[r²SCAN+rVV10] Mn in place of Al at the Al3Sc(111)/2L graphene coincidence interface, 1 solute atom/0.87 nm², supercell matching 3:16 surface cells, rotation θ = 30°, ε(graphene) = 1.8%, 1.8% (remark: not checked against measurements; an idealized interface, with no sites tried inside the graphene): ΔE_FS of a substitutional solute, bulk Al3Sc site to Al3Sc fracture surface (negative if bound) = 0.26 eV